DFT results

At the MS-PBEl level, an orthorhombic TaPd3(0 0 1) slab (Pmmn) (t_film = 14.5 Å) (remark: doubtful: it includes the strain energy of another functional's geometry) shows a surface energy per unit area of 1.79 J/m2. According to DFT-HSE06, a trigonal IrCo4Pt(10-10) slab (P-3m1) (t_film = 9.0 Å) (remark: doubtful: it includes the strain energy of another functional's geometry) has a surface energy per unit area of 1.84 J/m2.